Simulation summary

crystal & symmetry & system & method & result \\
\hline
FrNaH2 & P4/nmm & - & PBEsol & K_0 14 GPa \\
trigonal ordered In0.25Ga0.5Al0.25Se & P3m1 & neutral Ga monovacancy (site 4 of 4), relative to the pure elements, supercell of 48 atoms & PET-OMat-S+D3(BJ) (machine-learned potential) & formation enthalpy 2.2 eV \\
monoclinic ordered Hf0.5Ti0.5Ge2 & C2/m & (110) facet, t_film = 11.8 Å & HSE06 & E_vac − E_F 4.3 eV \\
monoclinic Na2AgTl3S6 & C2/m & - & PET-MAD-S 1.6 (machine-learned potential) & formation enthalpy -0.5 eV/atom \\